DFT results

ωB97M-V//r²SCAN+rVV10 predicts that the reaction Ga* + 3 F* + SiCl4(g) → GaF2Cl(g) + SiFCl3(g) at the added Ga atom (originally bonded to 6 F) on GaF3(01-12) with one added GaF3 unit (2.01 nm² cell) (remark: r2SCAN+rVV10 missed its lab check on which materials etch) has an overall reaction energy, normalized per atom removed of 1.85 eV. transition-state theory on HSE06-D3(BJ)//r²SCAN+rVV10 predicts that the reaction NH2* + H* → NH3(g) (recombinative desorption) at two neighbouring top atoms (Sc-NH2 and Ga-H) on H-terminated GaN(0001) apart from the reaction site (θ(H) = 3/4, in-plane cell area 1.05 nm²) (remark: r2SCAN+rVV10 missed its lab check on barriers; the products lie above the transition state; the surface rearranged as it relaxed) has a log10 of the rate constant in s⁻¹ at 700 °C of 2.5, a log10 of the rate constant in s⁻¹ at 900 °C of 4.5 and a log10 of the rate constant in s⁻¹ at 1100 °C of 5.9. DFT (r2SCAN) gives an O atom (bonded to 2 In, 1 Ga and 1 Zn; to 1 In, 1 Ga and 1 Zn without the defect; 3.51 Å from the defect) at an O vacancy (charge +2; the missing O was bonded to 1 In, 1 Ga and 2 Zn; nearest metals Zn at 1.9 Å, Ga at 2.1 Å, Zn at 2.5 Å, In at 3.0 Å and Ga at 3.1 Å) in a-InGaZnO4 (remark: such values missed their lab check; a learned potential made the glass; the sign means little, as η is near 1) a NQCC C_Q for ¹⁷O of -3.06 MHz and an electric-field-gradient (EFG) asymmetry η of 0.97. optB88-vdW//rev-vdW-DF2 predicts that loss of one H atom from adsorbed CH3C(CH2)NH2 to the surface, forming CH3C(CH)NH2* and H*, on Si-terminated CoSi2(111) (remark: the same calculation in rev-vdW-DF2 missed its lab check) has a reaction barrier measured from the adsorbed reactant of 0.75 eV and a transition-state energy referenced to the vapor-phase reactant of -0.41 eV. optB88-vdW//r²SCAN+rVV10 predicts that the reaction O-H* + HfCpCl3 → O-Hf(C5H5)Cl2* + HCl (HfCpCl3 = trichloro(cyclopentadienyl)hafnium) on β-Si3N4(0001) with surface group densities of 6.0 nm⁻² (OH) and 6.0 nm⁻² (NH) (1.50 nm² supercell) (remark: not checked against measurements; the slab has a lower form) has an energy of the separated products relative to the separated reactants of -0.38 eV. DFT (r2SCAN) predicts that an O atom (bonded to 3 Ga; 2.68 Å from the defect) at interstitial H (charge -1; as H on metal; nearest metals Ga at 1.5 Å, Ga at 2.8 Å, Ga at 3.1 Å, Ga at 3.3 Å and In at 3.4 Å) in a-In-Ga-O (cation ratio In:Ga = 1:5) (remark: such values missed their lab check; a learned potential made the glass; usually not the lowest form at this charge) has a NQCC C_Q for ¹⁷O of 5.12 MHz and an electric-field-gradient (EFG) asymmetry η of 0.61. hybrid DFT (HSE06) gives a vacancy of Si next to interstitial O in diamond cubic Si (Fd-3m) (charge +1, spin 1/2, about C2v symmetry, nucleus: Si with 4 Si at 2.35 to 2.37 Å, 3.63 Å from the atom with the most spin, mean of 4 alike) (remark: the isotropic part lacks core polarization) an isotropic hyperfine constant a(²⁹Si) of -18.1 MHz and a silicon-29 dipolar hyperfine coupling constant (A∥ − A_iso)/2 of -1.65 MHz. PBE0-D3(BJ)/SMD//B3LYP-D4 gives the cleavage of the Si–O bond in the borosilicate glass model cluster Si(OH)3–OB(OH)2 by aqueous F⁻ (3 extra explicit H2O, [etchant] = 1 M, associative pathway) (remark: this method missed its lab check) a relative Gibbs energy of the pre-reactive complex (25 °C, separated reactants as zero) of 2.1 kJ/mol, a G_rel of the 1st TS (forming Si–F bond, 25 °C, zero at separated reactants) of 36.3 kJ/mol, a G(adduct intermediate) − G(separated reactants) at 25 °C of 13.3 kJ/mol, a G(TS2) − G(separated reactants) for the Si–O bond-breaking step at 25 °C of 47.4 kJ/mol and a free energy of the product complex with respect to the isolated reactants at 25 °C of 8.0 kJ/mol. RPBE ΔSCF on r²SCAN+rVV10 geometries predicts that a surface Ru atom (bonded to 6 Al and 4 Ru, and to Cl of the adsorbate; level with the adsorbate-free surface's top heavy atom; one of 3 alike) beside reacted MoOCl4 (split into Cl3MoO (on Al and Ru) and Cl (on Al and Ru)) on clean (110)-oriented RuAl surface (θ = 1.00 nm⁻²) (remark: its lab check passed, but had no case like this; other products may be lower) has a Ru 3d5/2 CLS relative to the substrate component of -0.05 eV. RPBE//rev-vdW-DF2 predicts that *C2H4 → *CH2CH + *H over Rh(211) (remark: not checked against measurements) has a ΔEr (each adsorbed species calculated separately) of 0.04 eV. TASK predicts that O interstitial near the amorphous HfO2/amorphous InGaZnO4 interface (1.8 Å into the amorphous HfO2 from interface 1, bonded to 3 Hf at charge +2, bonded to 1 Ga + 2 Hf + 1 In at charge -2) (remark: one site in one model; a metastable level in HSE06; the defect moves or rebonds away from this site; the same calculation in HSE06 missed its lab check) has an ε(0/-1) − E_VBM, a-InGaZnO4 of 1.98 eV. PBE0-D3(BJ)//ωB97X-D3(BJ) predicts that gaseous ReOCl (name: chlorooxorhenium) has a relative electronic energy of the quintet state (triplet = 0) of 0.25 eV. DFT (r2SCAN) predicts that an ordered substitutional alloy with Sn occupying 1/8 of the Ge sites in germanium (Ge) (Fd-3m) (charge-neutral Ge7Sn cell with P-43m symmetry, under [111] uniaxial tensile stress, remaining stresses zero) has a ΔV/V0 at 1% tensile strain of 0.7 %, a ΔV/V0 at 2.5% tensile strain of 1.8 %, a ΔV/V0 at 5% tensile strain of 3.5 %, a ΔV/V0 at 7.5% tensile strain of 5.6 %, a ΔV/V0 at 10% tensile strain of 7.7 % and a ΔV/V0 at 12.5% tensile strain of 9.7 %. RPBE + harmonic transition-state theory on rescaled r²SCAN geometries and vibrations predicts that O diffusing interstitially in tetragonal dititanium nitride (Ti2N) (P4_2/mnm) (along the [001] axis of maximum diffusivity) (remark: not checked against measurements; one saddle of the network is mostly a move of host atoms, with an assumed prefactor) has a log10 of the diffusion coefficient in m²/s at 100 °C of -12.6, a log10 of the diffusion coefficient in m²/s at 400 °C of -10.0, a log10 of the diffusion coefficient in m²/s at 800 °C of -8.8, an Arrhenius activation energy Ea of diffusion at 400 °C of 0.43 eV and a log₁₀[D₀/(m² s⁻¹)] at 400 °C of -6.8. PW6B95-D3(BJ)//ωB97X-D3(BJ) predicts that an intermediate in the gas-phase formation of Al(C2H5)2(CH3) and Al(C2H5)(CH3)2 from Al(C2H5)3 and Al(CH3)3 via ligand exchange (singlet spin state, old bonds retained alongside the new) (remark: not checked against measurements) has a 298 K enthalpy referenced to the isolated reactants of -96.9 kJ/mol. PBE0-D3(BJ) on r²SCAN+rVV10 geometries predicts that the reaction P-O + H2 → P-H + H-O of one molecule with one P-O bond in P-doped silica glass (PSG, atomic P/Si = 1/8, Si32P4O74 supercell) (attack on P with 4 O ligands, at one bond of length 1.58 Å selected for a low TS, leaving O attached to 1 P and 1 Si at 143° relative to the bond) (remark: barely checked against measurements; the glass is a bond-switching model; probably about 0.2 eV too low, to judge by coupled cluster on molecules; the highest of 2 saddles; the H passes by way of another atom; a higher saddle may lie on the way) has a relative TS energy ΔETS (w.r.t. the gas-phase reactant and guest-free glass) of 2.03 eV and a barrier height from the molecule's lowest-energy configuration adjacent to the bond of 2.06 eV. hybrid DFT (HSE06) gives F on O's site next to N on O's site in monoclinic HfO2 (P21/c) (charge +1, spin 1/2, on the O site with 3 Hf at a mean 2.08 Å and the O site with 3 Hf at a mean 2.08 Å, about C1 symmetry, nucleus: O with 3 Hf at 2.04 to 2.14 Å, 2.87 Å from the atom with the most spin) (remark: this charge is never the stable one) an a_iso(¹⁷O) of -7.39 MHz, an anisotropic part b of the ¹⁷O hyperfine interaction (A∥ = a_iso + 2b) of -4.64 MHz, an eQV_zz/h at the ¹⁷O nucleus of -0.71 MHz, an EFG asymmetry (Vxx − Vyy)/Vzz of 0.65, a spin-up minus spin-down electron count in the atom's Voronoi cell of 0.028 electrons and a net s-electron spin within the atom's projector augmented-wave sphere of 0.001 electrons. RPBE//rev-vdW-DF2 predicts that CH3C(CH3)NC(CH3)N* on Co/Si-terminated CoSi(100) (remark: the same calculation in rev-vdW-DF2 missed its lab check) has a ΔEf (vs. CH4(g), NH3(g), H2(g)) of 6.37 eV. r²SCAN+rVV10 predicts that aluminum cluster containing 3 atoms, supported on ruthenium(0001) (lowest-energy isomer identified, without surface reaction) (remark: this method missed its lab check) has an average adatom–adatom binding energy per atom of the cluster, isolated-adatom reference (positive = attractive) of 0.16 eV, a ΔE per atom relative to bulk metal of -0.92 eV and a mean adsorption energy per atom relative to free atoms (positive = exothermic) of 4.66 eV. r²SCAN + Boltzmann transport with electron-phonon scattering gives cubic Li2AuGe (F-43m) (remark: this method missed its lab check on Hall coefficients for a constant mean free path) a low-field ordinary Hall constant at 295 K (positive if hole-like) of 1.88 ×10⁻¹⁰ m³/C and a Hall mobility limited by electron-phonon scattering at T = 295 K of 15 cm2/V·s. PBEsol (partly with r²SCAN force constants) + T-matrix and Boltzmann transport predicts that substitutional Ga on the B site in cubic boron arsenide (neutral defects at 1e20 cm⁻³) (remark: the same calculation in r2SCAN missed its lab check) has a LTC at room temperature with a 20 nm boundary MFP of 18.7 W/mK, a LTC at room temperature with a 100 nm boundary MFP of 51.7 W/mK and a LTC at room temperature with a 1000 nm boundary MFP of 106 W/mK. r²SCAN-D4//ωB97X-D3(BJ) gives the gas-phase ligand exchange TiBr4 + AlH3 → TiHBr3 + AlH2Br (remark: not checked against measurements) an enthalpy of reaction at 298 K of 23.4 kJ/mol. harmonic transition-state theory on optB88-vdW//rev-vdW-DF2 gives the surface reaction Ta(CH3)3Cl2_ads → Ta(CH3)2Cl2_ads + CH3_ads on TaSi2(10-12), Si termination (remark: the same calculation in rev-vdW-DF2 missed its lab check on barriers; the surface itself rearranges) a base-10 logarithm of the per-site reverse rate constant in s⁻¹ at 300 °C and unit coverages of 2.0. r²SCAN+rVV10//rev-vdW-DF2 gives the reaction N2H4* + Cl* → NH2NH* + HCl* on Mo(321) (remark: not checked against measurements) a ΔEr (each adsorbed species calculated separately) of 1.76 eV.